First-principles data

Crystal; Space group; System; Theory; Near-Fermi-level density of states (DOS, window half-width ≈ 0.4 eV) [states/eV per atom]
SrPtAl6; P4/mmm; -; DFT (PBEsol); 0.298
TiMo2Se6; P3m1; -; mBEEF; 0.185
TiTaB3; Cmcm; -; hybrid DFT (HSE06); 0.144
MgHf2C; P63/mmc, no. 194; -; TM; 0.637
1T-TiS2; -; silver incorporated on the titanium sublattice, site fraction 1/9; rVV10; 0.341
VW2; I4/mmm, no. 139; titanium incorporated on the vanadium sublattice, site fraction 1/9; DFT (PBEsol); 0.591
VSi2; P3212, no. 153; bismuth incorporated on the vanadium sublattice, site fraction 1/9; HSE03+SOC; 0.320
ordered Hf0.75Ti0.25N; C2/m, no. 12; oxygen incorporated on the nitrogen sublattice (site 1 of 5), site fraction 1/24; WC; 0.361